Computed values

Crystal & Case & Theory & Remark & Net spin on the atom (in its Voronoi cell) [electrons] \\
\hline
Si & As–N complex (As$_{\mathrm{Si}}$–N$_{\mathrm{i}}$), charge +1, spin 1/2, about C1 symmetry, nucleus: Si with 4 Si at 2.33 to 2.36 Å, 3.72 Å from the atom with the most spin, the higher in isotropic coupling's size of 2 such & DD-PBE0 on HSE06 geometries & this charge is never the stable one & 0.031 \\